## amorphous form of InGaZnO4, O atom (bonded to 1 In, 1 Ga and 1 Zn; 3.94 Å from the defect) at interstitial H (charge +1; as a hydroxyl; nearest metals Ga at 2.4 Å, Ga at 2.5 Å, In at 2.5 Å, In at 2.6 Å and Zn at 3.3 Å)
LAK on r2SCAN geometries results
remark: such values missed their lab check; a learned potential made the glass
electric quadrupole coupling constant C_Q of the O-17 nucleus: 3.21 MHz